Calculated properties

Calculations on Co$_6$Ta$_5$W (Immm) with DFT-PBEsol yield a θ$_D$ from the mean sound velocity of 289.9 K.
Calculations on CuGaMnS$_3$ (P1) (uudd state) with mBEEF yield a net magnetic moment μ of 0.00 Bohr magnetons per atom.
Calculations on O$_6$P$_4$S (P2$_1$/c) (at 2 GPa) with DFT (LDA) yield an electron band mass of 1.24 m_0.
With DFT-HSE06, we obtain for Ru$_2$Si$_4$TaTi (P4mm) a theoretical bandgap energy of 0.00 eV.